First-principles data

LAK on r2SCAN geometries run on a-InGaZnO (In:Ga:Zn = 4:1:1), Ga atom (neighbours O at 1.81, 1.83, 1.85 and 2.00 Å; nearest metal Ga at 2.83 Å; 2.19 Å from the defect) at an O vacancy (charge +2; the missing O was bonded to 2 In and 1 Ga; nearest metals In at 2.1 Å, In at 2.2 Å, Ga at 2.2 Å, In at 3.2 Å and In at 3.9 Å) (remark: such values missed their lab check; a learned potential made the glass) finished: ⁷¹Ga C_Q = 31.1 MHz, quadrupole asymmetry parameter η = 0.50